First-principles data

Calculations on hafnium pentatelluride (Cmcm, no. 63) (+3% uniaxial strain along [001]) with r²SCAN+D3(BJ) yield a strain energy per atom of 5.050 meV per atom and a tension-positive uniaxial stress of 1.741 GPa.